First-principles data

r²SCAN+rVV10 run on CaCu2O4 (space group I41/a) finished: density = 5.09 g/cm³, energy above competing phases = -86 meV/atom, cohesive energy = 4.68 eV/atom
r²SCAN+D4 run on SiSe (space group Cmc2_1, orthorhombic) finished: net moment = 0.0 μB per atom